a-Hf2Si2O5N2, reaction Hf-N + NH3 → Hf-NH2 + H-N of one molecule with one Hf-N bond, lowest found in a search over such bonds by r2SCAN on r2SCAN+rVV10 geometries (remark: the same calculation in r2SCAN+rVV10 missed its lab check on reaction energies; a learned potential made the glass; the search is unsure in glasses with a metal; the attacked bond doesn't fully break) → ΔEr with respect to the isolated gas molecule and the empty glass host (exothermic if < 0) -1.20 eV